{"formula": "In3Sn2Bi2", "sg": "Immm", "xc": "r2SCAN+rVV10", "interband contribution to ε2 at 3 eV": 11, "interband contribution to ε2 at 5 eV": 2.3}
{"formula": "Sc4GeBiSe2", "sg": "P2/m, monoclinic", "xc": "r2SCAN", "interband contribution to ε2 at 3 eV": 9.8, "interband contribution to ε2 at 5 eV": 7.9}
{"formula": "Sc6Ge2SbTe3", "sg": "C2/m, monoclinic", "xc": "r2SCAN", "interband contribution to ε2 at 0.5 eV": 0.65, "interband contribution to ε2 at 0.75 eV": 2.3, "interband contribution to ε2 at 1 eV": 7.2, "interband contribution to ε2 at 1.25 eV": 12, "interband contribution to ε2 at 1.5 eV": 16, "interband contribution to ε2 at 2 eV": 13}
{"formula": "CuAu4Zn3", "sg": "I4/mmm, tetragonal", "xc": "r2SCAN", "interband contribution to ε2 at 0.5 eV": 35, "interband contribution to ε2 at 0.75 eV": 21, "interband contribution to ε2 at 1 eV": 8.5, "interband contribution to ε2 at 1.25 eV": 4.1, "interband contribution to ε2 at 1.5 eV": 2.6, "interband contribution to ε2 at 2 eV": 3.3}
{"formula": "Nb12AuAl3", "sg": "Pmmm, orthorhombic", "xc": "r2SCAN", "interband contribution to ε2 at 0.5 eV": 140, "interband contribution to ε2 at 0.75 eV": 68, "interband contribution to ε2 at 1 eV": 45, "interband contribution to ε2 at 1.25 eV": 36, "interband contribution to ε2 at 1.5 eV": 34, "interband contribution to ε2 at 2 eV": 28}
{"formula": "La2NiPt3Zn4", "sg": "P-4m2", "xc": "r2SCAN", "interband contribution to ε2 at 3 eV": 12, "interband contribution to ε2 at 5 eV": 5.3}
{"formula": "Lu2NS", "sg": "P63/mmc, hexagonal", "xc": "r2SCAN", "interband contribution to ε2 at 3 eV": 4.5, "interband contribution to ε2 at 5 eV": 4.2}
{"formula": "Sr2Rh4Sb3", "sg": "Cmce, orthorhombic", "xc": "r2SCAN", "interband contribution to ε2 at 3 eV": 8.5, "interband contribution to ε2 at 5 eV": 7.6}
{"formula": "Mn6RuRh", "sg": "P4/mmm, tetragonal", "xc": "r2SCAN", "interband contribution to ε2 at 0.5 eV": 32, "interband contribution to ε2 at 0.75 eV": 25, "interband contribution to ε2 at 1 eV": 30, "interband contribution to ε2 at 1.25 eV": 39, "interband contribution to ε2 at 1.5 eV": 35, "interband contribution to ε2 at 2 eV": 27}
{"formula": "BaNiPdSn2", "sg": "I-4m2, tetragonal", "xc": "r2SCAN", "interband contribution to ε2 at 0.5 eV": 23, "interband contribution to ε2 at 0.75 eV": 24, "interband contribution to ε2 at 1 eV": 17, "interband contribution to ε2 at 1.25 eV": 16, "interband contribution to ε2 at 1.5 eV": 9.4, "interband contribution to ε2 at 2 eV": 12}
{"formula": "BaCaAu3", "sg": "Cmcm, orthorhombic", "xc": "r2SCAN", "interband contribution to ε2 at 3 eV": 6.5, "interband contribution to ε2 at 5 eV": 5.5}
{"formula": "Sc2Rh5BeB2", "sg": "P4/mbm, tetragonal", "xc": "r2SCAN", "interband contribution to ε2 at 0.5 eV": 34, "interband contribution to ε2 at 0.75 eV": 18, "interband contribution to ε2 at 1 eV": 24, "interband contribution to ε2 at 1.25 eV": 23, "interband contribution to ε2 at 1.5 eV": 21, "interband contribution to ε2 at 2 eV": 19}
{"formula": "BaTaP", "sg": "P4/nmm, tetragonal", "xc": "r2SCAN+rVV10", "interband contribution to ε2 at 0.5 eV": 37, "interband contribution to ε2 at 0.75 eV": 26, "interband contribution to ε2 at 1 eV": 12, "interband contribution to ε2 at 1.25 eV": 9.2, "interband contribution to ε2 at 1.5 eV": 8.4, "interband contribution to ε2 at 2 eV": 7.4}
{"formula": "ScPt2Cu", "sg": "P4/mmm, tetragonal", "xc": "r2SCAN", "interband contribution to ε2 at 0.5 eV": 5.2, "interband contribution to ε2 at 0.75 eV": 11, "interband contribution to ε2 at 1 eV": 16, "interband contribution to ε2 at 1.25 eV": 27, "interband contribution to ε2 at 1.5 eV": 46, "interband contribution to ε2 at 2 eV": 35}
{"formula": "Pt5AlSn", "sg": "P4/mmm, tetragonal", "xc": "r2SCAN", "interband contribution to ε2 at 3 eV": 13, "interband contribution to ε2 at 5 eV": 6.5}
{"formula": "Cu3Ag", "sg": "C2/m, monoclinic", "xc": "r2SCAN", "interband contribution to ε2 at 0.5 eV": 50, "interband contribution to ε2 at 0.75 eV": 19, "interband contribution to ε2 at 1 eV": 7.2, "interband contribution to ε2 at 1.25 eV": 4.1, "interband contribution to ε2 at 1.5 eV": 2.8, "interband contribution to ε2 at 2 eV": 6.9}
{"formula": "BaPd2Bi", "sg": "Pmmn, orthorhombic", "xc": "r2SCAN+rVV10", "interband contribution to ε2 at 0.5 eV": 18, "interband contribution to ε2 at 0.75 eV": 12, "interband contribution to ε2 at 1 eV": 12, "interband contribution to ε2 at 1.25 eV": 12, "interband contribution to ε2 at 1.5 eV": 11, "interband contribution to ε2 at 2 eV": 12}
{"formula": "Zr2Ni4GaSb", "sg": "P-3m1, trigonal", "xc": "r2SCAN", "interband contribution to ε2 at 3 eV": 17, "interband contribution to ε2 at 5 eV": 12}
{"formula": "Hf2SbTe2", "sg": "R-3m", "xc": "r2SCAN+rVV10", "interband contribution to ε2 at 0.5 eV": 13, "interband contribution to ε2 at 0.75 eV": 12, "interband contribution to ε2 at 1 eV": 17, "interband contribution to ε2 at 1.25 eV": 15, "interband contribution to ε2 at 1.5 eV": 7.7, "interband contribution to ε2 at 2 eV": 6.6}
{"formula": "AgMnS2", "sg": "P63/mmc", "xc": "r2SCAN", "interband contribution to ε2 at 3 eV": 5.8, "interband contribution to ε2 at 5 eV": 6.2}
{"formula": "SrBi2Cu2O4Se2", "sg": "I4/mmm", "xc": "r2SCAN+rVV10", "interband contribution to ε2 at 0.5 eV": 14, "interband contribution to ε2 at 0.75 eV": 11, "interband contribution to ε2 at 1 eV": 7.7, "interband contribution to ε2 at 1.25 eV": 2.1, "interband contribution to ε2 at 1.5 eV": 0.67, "interband contribution to ε2 at 2 eV": 0.92}
{"formula": "NbGa", "sg": "Cmcm, orthorhombic", "xc": "r2SCAN", "interband contribution to ε2 at 3 eV": 15, "interband contribution to ε2 at 5 eV": 8.4}
{"formula": "Ti4NbN2", "sg": "R-3m, rhombohedral", "xc": "r2SCAN", "interband contribution to ε2 at 0.5 eV": 83, "interband contribution to ε2 at 0.75 eV": 57, "interband contribution to ε2 at 1 eV": 33, "interband contribution to ε2 at 1.25 eV": 25, "interband contribution to ε2 at 1.5 eV": 22, "interband contribution to ε2 at 2 eV": 19}
{"formula": "Sr2MgRh3Zn4", "sg": "P-4m2, tetragonal", "xc": "r2SCAN", "interband contribution to ε2 at 0.5 eV": 96, "interband contribution to ε2 at 0.75 eV": 62, "interband contribution to ε2 at 1 eV": 33, "interband contribution to ε2 at 1.25 eV": 23, "interband contribution to ε2 at 1.5 eV": 22, "interband contribution to ε2 at 2 eV": 16}